RbCdAs (space group P4/nmm)
functional: an optimally tuned hybrid (PBE-based)
tuned short-range exact-exchange mixing parameter: 23.8 %
spread Ω of the Wannier function used in the optimal tuning: 3.98 Å²

SrCuSbS3 (space group Pmn2_1)
functional: an optimally tuned hybrid (PBE-based)
tuned short-range exact-exchange mixing parameter: 28.5 %
spread Ω of the Wannier function used in the optimal tuning: 2.24 Å²

BaAg2GeS4 (space group I222)
functional: an optimally tuned hybrid (PBE-based)
tuned short-range exact-exchange mixing parameter: 27.9 %
spread Ω of the Wannier function used in the optimal tuning: 2.30 Å²

Mg4CdTe5 (space group I-4)
functional: an optimally tuned hybrid (PBE-based)
tuned short-range exact-exchange mixing parameter: 43.2 %
spread Ω of the Wannier function used in the optimal tuning: 2.83 Å²

2H-tungsten(IV) sulfide
functional: an optimally tuned hybrid (PBE-based)
tuned short-range exact-exchange mixing parameter: 8.0 %
spread Ω of the Wannier function used in the optimal tuning: 4.07 Å²

Cd3In3As2PSe3 (space group Cm)
functional: an optimally tuned hybrid (PBE-based)
tuned short-range exact-exchange mixing parameter: 26.5 %
spread Ω of the Wannier function used in the optimal tuning: 3.67 Å²

In2P2Se3S5 (space group P2_1)
functional: an optimally tuned hybrid (PBE-based)
tuned short-range exact-exchange mixing parameter: 32.3 %
spread Ω of the Wannier function used in the optimal tuning: 2.32 Å²

RaCd2As2 (space group P-3m1)
functional: an optimally tuned hybrid (PBE-based)
tuned short-range exact-exchange mixing parameter: 24.5 %
spread Ω of the Wannier function used in the optimal tuning: 4.19 Å²

AsON (space group I2_12_12_1)
functional: an optimally tuned hybrid (PBE-based)
tuned short-range exact-exchange mixing parameter: 23.8 %
spread Ω of the Wannier function used in the optimal tuning: 2.18 Å²

Al16AsP15 (space group P2/m)
functional: an optimally tuned hybrid (PBE-based)
tuned short-range exact-exchange mixing parameter: 32.5 %
spread Ω of the Wannier function used in the optimal tuning: 2.78 Å²

CdAl2SiSb4 (space group I-42m)
functional: an optimally tuned hybrid (PBE-based)
tuned short-range exact-exchange mixing parameter: 27.5 %
spread Ω of the Wannier function used in the optimal tuning: 4.82 Å²

Na6MgCd8Al8P16 (space group P1)
functional: an optimally tuned hybrid (PBE-based)
tuned short-range exact-exchange mixing parameter: 27.1 %
spread Ω of the Wannier function used in the optimal tuning: 3.16 Å²

Rb2CdZnH2Te2 (space group Pna21)
functional: an optimally tuned hybrid (PBE-based)
tuned short-range exact-exchange mixing parameter: 40.1 %
spread Ω of the Wannier function used in the optimal tuning: 5.91 Å²

SrAu2O4 (space group I4_1/a)
functional: an optimally tuned hybrid (PBE-based)
tuned short-range exact-exchange mixing parameter: 20.2 %
spread Ω of the Wannier function used in the optimal tuning: 1.02 Å²

CuIn17Sb6S36 (space group Pm)
functional: an optimally tuned hybrid (PBE-based)
tuned short-range exact-exchange mixing parameter: 22.3 %
spread Ω of the Wannier function used in the optimal tuning: 2.54 Å²

(As4SeS2)(As4S3)2 (space group Cm)
functional: an optimally tuned hybrid (PBE-based)
tuned short-range exact-exchange mixing parameter: 31.5 %
spread Ω of the Wannier function used in the optimal tuning: 4.10 Å²

PtGe3O8 (space group P-42_1m)
functional: an optimally tuned hybrid (PBE-based)
tuned short-range exact-exchange mixing parameter: 24.1 %
spread Ω of the Wannier function used in the optimal tuning: 0.80 Å²

CsCuWTe4 (space group I-4)
functional: an optimally tuned hybrid (PBE-based)
tuned short-range exact-exchange mixing parameter: 18.9 %
spread Ω of the Wannier function used in the optimal tuning: 4.19 Å²

GaAlTe2 (space group Cmc2_1)
functional: an optimally tuned hybrid (PBE-based)
tuned short-range exact-exchange mixing parameter: 31.3 %
spread Ω of the Wannier function used in the optimal tuning: 3.36 Å²

CuPS (space group Pbcn)
functional: an optimally tuned hybrid (PBE-based)
tuned short-range exact-exchange mixing parameter: 24.6 %
spread Ω of the Wannier function used in the optimal tuning: 0.66 Å²

Al4Sb3As (space group P-43m)
functional: an optimally tuned hybrid (PBE-based)
tuned short-range exact-exchange mixing parameter: 30.0 %
spread Ω of the Wannier function used in the optimal tuning: 3.76 Å²

Sr3SiO (space group Pnma)
functional: an optimally tuned hybrid (PBE-based)
tuned short-range exact-exchange mixing parameter: 22.6 %
spread Ω of the Wannier function used in the optimal tuning: 4.87 Å²

rutile-type zirconium(IV) oxide
functional: an optimally tuned hybrid (PBE-based)
tuned short-range exact-exchange mixing parameter: 25.4 %
spread Ω of the Wannier function used in the optimal tuning: 1.12 Å²

luzonite (Cu3AsS4)
functional: an optimally tuned hybrid (PBE-based)
tuned short-range exact-exchange mixing parameter: 24.7 %
spread Ω of the Wannier function used in the optimal tuning: 3.06 Å²

indium(II) telluride (InTe) (space group P-6m2)
functional: an optimally tuned hybrid (PBE-based)
tuned short-range exact-exchange mixing parameter: 30.4 %
spread Ω of the Wannier function used in the optimal tuning: 3.67 Å²

Li3Ag2AuGa6O12 (space group C2/m)
functional: an optimally tuned hybrid (PBE-based)
tuned short-range exact-exchange mixing parameter: 28.6 %
spread Ω of the Wannier function used in the optimal tuning: 1.63 Å²

PbSc2Se4 (space group Pnma)
functional: an optimally tuned hybrid (PBE-based)
tuned short-range exact-exchange mixing parameter: 30.6 %
spread Ω of the Wannier function used in the optimal tuning: 3.94 Å²

Mg2HfTiN4 (space group C2)
functional: an optimally tuned hybrid (PBE-based)
tuned short-range exact-exchange mixing parameter: 17.5 %
spread Ω of the Wannier function used in the optimal tuning: 1.71 Å²

tetraarsenic trisulfide (As4S3) (space group R3m)
functional: an optimally tuned hybrid (PBE-based)
tuned short-range exact-exchange mixing parameter: 29.3 %
spread Ω of the Wannier function used in the optimal tuning: 4.23 Å²

hafnium pyroarsenate (HfAs2O7) (space group C2)
functional: an optimally tuned hybrid (PBE-based)
tuned short-range exact-exchange mixing parameter: 30.7 %
spread Ω of the Wannier function used in the optimal tuning: 0.90 Å²

orthorhombic germanium(II) selenide
functional: an optimally tuned hybrid (PBE-based)
tuned short-range exact-exchange mixing parameter: 25.1 %
spread Ω of the Wannier function used in the optimal tuning: 4.51 Å²

Ag2MgSiSe3S (space group Cm)
functional: an optimally tuned hybrid (PBE-based)
tuned short-range exact-exchange mixing parameter: 34.7 %
spread Ω of the Wannier function used in the optimal tuning: 2.35 Å²